| Formula | Case | Theory | Remark | max. recoil KE of any O slab atom [eV] | max. recoil KE of any Si slab atom [eV] | max. recoil KE of any H slab atom [eV] |
|---|---|---|---|---|---|---|
| a-SiO$_2$ surface at a free OH coverage of 1.4 per nm² | one impact of a neutral 25 eV Ar atom, incident along the normal, aimed at a point 0.1 Å from the middle of the widest gap between the top atoms, on a line that passes 0.78 Å from O 3.4 Å below the top and 1.48 Å from Si 3.7 Å below the top, slab at 0 K | r2SCAN molecular dynamics | the total energy wasn't well conserved; one trajectory, not a mean; a learned potential made the glass | 8.01 | 1.07 | 0.09 |